formula & space group & method & result \\
\hline
Ca6AlSbO2 & No. 225 & r²SCAN & volume 22.2 Å³/atom \\
+1.5% strained surface of H2N–Si(CH2)–CH2–Si–H dimers & - & PBE & strain and crowding energy 1.50 eV per dimer; ionisation energy 3.78 eV \\
LaCoSi & No. 129 & r2SCAN+rVV10 & energy of formation -0.65 eV/atom \\
SrGa2 & No. 74 & PBEsol & volume 22.7 Å³/atom \\